First-principles data

DFT (r2SCAN) gives CSi (space group No. 186) (hexagonal wurtzite, tensile loading parallel to [10$\bar{1}$0], cell otherwise free to deform) a distance between the Si-C neighbours that the load stretches most (at 0% tensile strain) of 1.882 Å, a distance between the Si-C neighbours that the load stretches most (at 1% tensile strain) of 1.893 Å, a distance between the Si-C neighbours that the load stretches most (at 2.5% tensile strain) of 1.911 Å, a distance between the Si-C neighbours that the load stretches most (at 5% tensile strain) of 1.943 Å, a distance between the Si-C neighbours that the load stretches most (at 7.5% tensile strain) of 1.979 Å and a distance between the Si-C neighbours that the load stretches most (at 10% tensile strain) of 2.022 Å.